Calculated properties

At the DFT-PBEsol level, the (10-10) face of hexagonal Hf<sub>2</sub>CrB<sub>6</sub> [P6/mmm, #191] (slab thickness = 9.2 Å) shows a mean distance to the nearest neighbour of 1.941 Å, a distance between the film's outermost nuclei of 7.773 Å and a shortest distance between two atoms of 1.640 Å.
According to r2SCAN+rVV10, a sheet of monoclinic MnAlTe<sub>4</sub> [P2/m, #10] (thickness 1 layer) has a mean distance to the nearest neighbour of 2.705 Å, a height between the outermost atoms of 3.324 Å, a lattice constant a of 3.741 Å and a lattice constant b of 6.618 Å.
At the DFT-r2SCAN level, the (100) surface of Ga8Al3 [C2/m] (4.3 Å film) shows a mean distance to the nearest neighbour of 2.771 Å, a distance between the film's outermost nuclei of 3.364 Å and a shortest distance between two atoms of 2.707 Å.
At the DFT-r2SCAN level, the (100) face of orthorhombic CoPTe [Pmn2<sub>1</sub>, #31] (slab thickness = 7.2 Å) shows a mean distance to the nearest neighbour of 2.244 Å, a distance between the film's outermost nuclei of 6.002 Å and a shortest distance between two atoms of 2.132 Å.
At the DFT-r2SCAN level, the (110) face of cubic niobium monoxide [Pm-3m, #221] (slab thickness = 6.9 Å) shows a mean distance to the nearest neighbour of 1.991 Å, a distance between the film's outermost nuclei of 5.607 Å and a shortest distance between two atoms of 1.948 Å.
At the DFT-r2SCAN level, the (101) face of tetragonal SrRuGa [P4/nmm, #129] (slab thickness = 3.8 Å) shows a mean distance to the nearest neighbour of 2.582 Å, a distance between the film's outermost nuclei of 3.537 Å and a shortest distance between two atoms of 2.428 Å.
According to DFT-HSE06, the (100) surface of In5P2As3 [I-4m2] (4.2 Å film) has a mean distance to the nearest neighbour of 2.540 Å, a distance between the film's outermost nuclei of 3.027 Å and a shortest distance between two atoms of 2.479 Å.
According to DFT-PBEsol, a (110) film of ErZn (about 7 Å thick, with Lu for the outermost Er) has a mean distance to the nearest neighbour of 2.951 Å, a height between the outermost atoms of 4.793 Å and a distance from a replaced site to the nearest atom of the rest of the film of 2.932 Å.
At the DFT-r2SCAN level, the (001) face of triclinic ScPd<sub>4</sub>Au<sub>5</sub> [P-1, #2] (slab thickness = 12.1 Å) shows a mean distance to the nearest neighbour of 2.745 Å, a distance between the film's outermost nuclei of 10.93 Å and a shortest distance between two atoms of 2.607 Å.
According to DFT-r2SCAN, the (11-20) surface of SrNiGe2 [R-3m] (4.0 Å film) has a mean distance to the nearest neighbour of 2.586 Å, a distance between the film's outermost nuclei of 2.132 Å and a shortest distance between two atoms of 2.358 Å.
According to DFT-PBEsol, the (101) face of tetragonal dimanganese boride [I4/mcm, #140] (slab thickness = 6.3 Å) (remark: doubtful) has a mean distance to the nearest neighbour of 2.052 Å, a distance between the film's outermost nuclei of 5.021 Å and a shortest distance between two atoms of 1.947 Å.
At the DFT-r2SCAN level, the (010) surface of CaMg5Sn6 [C2/m] (14.3 Å film) shows a mean distance to the nearest neighbour of 3.101 Å, a distance between the film's outermost nuclei of 12.09 Å and a shortest distance between two atoms of 3.051 Å.
At the DFT-r2SCAN level, the (0001) face of rhombohedral Cr<sub>3</sub>N<sub>2</sub> [R-3c, #167] (slab thickness = 4.7 Å) shows a mean distance to the nearest neighbour of 1.827 Å, a distance between the film's outermost nuclei of 4.227 Å and a shortest distance between two atoms of 1.805 Å.
According to DFT-HSE06, the (100) surface of HfGeO4 [I41/amd] (10.0 Å film) has a mean distance to the nearest neighbour of 1.807 Å, a distance between the film's outermost nuclei of 9.084 Å and a shortest distance between two atoms of 1.730 Å.
At the DFT-r2SCAN level, the (100) face of monoclinic Ti<sub>2</sub>IrGe<sub>2</sub> [C2/m, #12] (slab thickness = 8.7 Å) shows a mean distance to the nearest neighbour of 2.540 Å, a distance between the film's outermost nuclei of 7.641 Å and a shortest distance between two atoms of 2.409 Å.
According to DFT-r2SCAN, the (100) face of tetragonal La<sub>4</sub>Ag<sub>3</sub>Sn [I4/mmm, #139] (slab thickness = 10.8 Å) has a mean distance to the nearest neighbour of 3.165 Å, a distance between the film's outermost nuclei of 8.331 Å and a shortest distance between two atoms of 3.122 Å.
At the DFT-r2SCAN level, the (100) surface of MgInAl [P4/nmm] (10.8 Å film) shows a mean distance to the nearest neighbour of 2.921 Å, a distance between the film's outermost nuclei of 9.420 Å and a shortest distance between two atoms of 2.666 Å.
According to DFT-r2SCAN, the (10-10) face of trigonal ordered PbSn<sub>2</sub>S<sub>1.5</sub>Se<sub>1.5</sub> [P-3m1, #164] (slab thickness = 10.8 Å) has a mean distance to the nearest neighbour of 2.732 Å, a distance between the film's outermost nuclei of 9.765 Å and a shortest distance between two atoms of 2.540 Å.
According to DFT-r2SCAN, the (11-20) face of rhombohedral BaOsF<sub>6</sub> [R-3, #148] (slab thickness = 3.7 Å) has a mean distance to the nearest neighbour of 2.033 Å, a distance between the film's outermost nuclei of 2.660 Å and a shortest distance between two atoms of 1.907 Å.
At the DFT-r2SCAN level, the (010) face of monoclinic Sr<sub>2</sub>Pd<sub>2</sub>Ga [C2/c, #15] (slab thickness = 11.9 Å) shows a mean distance to the nearest neighbour of 2.755 Å, a distance between the film's outermost nuclei of 10.79 Å and a shortest distance between two atoms of 2.454 Å.
According to DFT-HSE06, the (100) face of tetragonal Cs<sub>2</sub>MgBr<sub>4</sub> [I4/mmm, #139] (slab thickness = 5.4 Å) has a mean distance to the nearest neighbour of 2.883 Å, a distance between the film's outermost nuclei of 4.185 Å and a shortest distance between two atoms of 2.567 Å.
According to DFT-r2SCAN, the (010) face of orthorhombic ordered NiGe<sub>0.5</sub>Si<sub>0.5</sub> [Pmc2<sub>1</sub>, #26] (slab thickness = 16.9 Å) has a mean distance to the nearest neighbour of 2.283 Å, a distance between the film's outermost nuclei of 15.68 Å and a shortest distance between two atoms of 2.205 Å.
According to DFT-r2SCAN, the (110) face of orthorhombic Pt<sub>3</sub>Sb<sub>2</sub> [Ibam, #72] (slab thickness = 16.7 Å) has a mean distance to the nearest neighbour of 2.600 Å, a distance between the film's outermost nuclei of 15.84 Å and a shortest distance between two atoms of 2.554 Å.
At the DFT-r2SCAN level, the (10-11) face of rhombohedral V<sub>2</sub>WMo<sub>2</sub> [R-3m, #166] (slab thickness = 3.6 Å) shows a mean distance to the nearest neighbour of 2.313 Å, a distance between the film's outermost nuclei of 2.483 Å and a shortest distance between two atoms of 2.246 Å.